DFT results

[DFT (r2SCAN)] amorphous 3:1:1 indium-gallium-zinc oxide, O atom (bonded to 2 In and 1 Ga; 3.28 Å from the defect) at an O vacancy (charge +2; the missing O was bonded to 2 In, 1 Ga and 1 Zn; nearest metals Zn at 2.1 Å, In at 2.5 Å, In at 2.5 Å, Ga at 2.7 Å and In at 3.5 Å) (remark: not checked against measurements; a learned potential made the glass; includes a lasting rearrangement of the glass; without the cell's charged background, about 0.2 eV higher per unit of positive charge; with the core hole its sign may differ): initial-state contribution to the O 1s binding energy shift from the average over O atoms in the defect-free film = 0.27 eV, ΔE_B(O 1s, initial state) with respect to the same site in the defect-free cell = 0.01 eV
[HSE06 ΔSCF on r2SCAN+rVV10 geometries] Si0.5Ge0.5(100)-(2×1) with the dangling bond of every dimer atom saturated by one H, C atom (in C5H3F6O2; bonded to 2 C and O) of reacted hexafluoroacetylacetone (enol) (turned into C5H3F6O2 (with H from the slab, on Si)), coverage 0.82 per nm² (remark: not checked against measurements; one random arrangement of the alloy; other products may be lower): C 1s core-level shift vs. gas-phase hexafluoroacetylacetone (reference C bonded to O and 2 C, 1.31, 1.36 and 1.52 Å from its non-H neighbours) = -2.76 eV
[r2SCAN+rVV10 on rescaled r2SCAN geometries] Ti (P6_3/mmc), H interstitial, under 1 bar of H2, if no compound forms (remark: beyond the dilute limit, so only a formal value): base-10 logarithm of the solid solubility of hydrogen at 100 °C in atoms per matrix atom = 4.3, base-10 logarithm of the solid solubility of hydrogen at 400 °C in atoms per matrix atom = 0.9, base-10 logarithm of the solid solubility of hydrogen at 800 °C in atoms per matrix atom = -0.6
[DFT (r2SCAN)] InGaZnO4 in a low-density amorphous state at 5.24 g/cm³, O atom (bonded to 2 In and 1 Zn at 1.92 to 2.14 Å), defect-free, quenched sample 7 (remark: such values missed their lab check; a learned potential made the glass): C_Q(¹⁷O) = 4.43 MHz, η (EFG) = 0.31
[r2SCAN+rVV10] supported Sn_6 cluster on a single layer of WSe2, lowest heaped or upright form: r_min(Sn-Sn) within the cluster = 2.87 Å, shortest distance to a surface Se atom = 3.57 Å, Bader charge transfer from the cluster to the support (positive when the cluster loses electrons) = 0.11 e, sum of the Hirshfeld spin moments of the cluster atoms = 0.0 μ_B, metal–support adhesion energy of the whole cluster, with the free cluster held in its adsorbed shape (positive if bound) = 0.67 eV
[HSE06 on r2SCAN+rVV10 geometries] polar Pca2₁ HfO2 containing Gd on 12.5% of cation sites together with compensating O-site vacancies on 3.12% of O sites, (001) film at -2% biaxial strain, one quasi-random Hf28Gd4O62 cell (remark: not checked against measurements; 4f levels left out): theoretical band gap (counting any defect levels) = 5.46 eV
[hybrid DFT (HSE06)] ZnTe (F-43m), Cd on Zn's site, neutral (remark: a lower structure may have been missed; this charge state may not be the stable one): Cd-Te bond length (4 nearest Te atoms) = 2.79 Å, Cd–Te bond-stretching stiffness for each of the 4 Te atoms closest to Cd = 4.0 eV/Å²
[LAK on r2SCAN geometries] amorphous 1:4:1 indium-gallium-zinc oxide, O atom (bonded to 4 Ga at 1.93 to 2.16 Å), defect-free, quenched sample 2 (remark: such values missed their lab check; a learned potential made the glass): C_Q(¹⁷O) = -2.81 MHz